DFT results

Calculations on Sc$_3$NiGa$_3$Ge$_2$ [P-62m, no. 189] with HSEsol yield a density of electronic states g(E) within roughly 0.2 eV on either side of the Fermi level of 0.399 states/eV per atom. With HISS+SOC, we obtain for a film, in (10-10) orientation, of SrAl (thickness ~12 Å, Ga replacing the outermost Al atoms) a density of electronic states g(E) within roughly 0.2 eV on either side of the Fermi level of 0.580 states/eV per atom.